Calculated properties

Si3GeSn2 (P3m1), neutral V_Si center (site 6 of 6), 36 atoms per supercell by DFT-PBEsol (remark: doubtful: a label or description may not fit the structure that was computed) => near-Fermi-level density of states (DOS, window half-width ≈ 0.4 eV) 0.238 states/eV per atom
PbZrO4 (I41/a), (110) surface plane, 3.7 Å thin film by r2SCAN+rVV10 => calculated VBM–CBM gap 1.23 eV
Bi5Sn2Sr4 (P2/m), (100) surface plane, 16.0 Å thin film by DFT-r2SCAN => surface energy σ 0.53 J/m²
BaNpP2O8 (C2/c), neutral O vacancy (site 3 of 4), 48-atom cell by DFT-r2SCAN => total spin magnetic moment of the cell 12 μ_B, largest single-site spin moment (m_max) 3.069 μ_B
InTeI (C2/m), neutral In_Te center, pure-element reservoirs, 36-atom supercell by HSE06+D3(BJ) (remark: doubtful: it includes the strain energy of another functional's geometry) => energy of formation 2.56 eV
In2Pd4SnSbBi2 (Cm) by DFT-PBEsol => ΔE_f -0.36 eV/atom
VAlO4 (Cmcm) by r2SCAN-L (remark: doubtful) => electron effective mass 2.51 m₀
Al5Ga2P4As3 (R3m), neutral V_Al center (site 1 of 5), pure-element reservoirs, 42-atom supercell by PBEsol+D3(BJ) (remark: doubtful: it includes the strain energy of another functional's geometry) => energy of formation 5.33 eV
Ta2Ge (I4/mcm), neutral N interstitial, 24-atom cell by vdW-DF-C09 => near-Fermi-level density of states (DOS, window half-width ≈ 0.4 eV) 0.567 states/eV per atom
ZrAl2PbO6 (P-3m1), (11-20) surface plane, 6.9 Å thin film by HISS+SOC => calculated smallest direct gap 3.224 eV
Hf4CoAg (P4/mmm), (110) surface, 4.5 Å film by mBEEF => near-Fermi-level density of states (DOS, window half-width ≈ 0.2 eV) 0.961 states/eV per atom, largest single-site spin moment (m_max) 1.021 μ_B
Mg3Ir2RhIn3 (P-62m), (10-10) surface, 19.9 Å film by r2SCAN+SOC => electron work function 4.12 eV